Simulation summary

- Se2V (P-3m1): PBE near-Fermi-level density of states (DOS, window half-width ≈ 0.4 eV) 0.628 states/eV per atom, max. atomic spin moment m_s 0.449 Bohr magnetons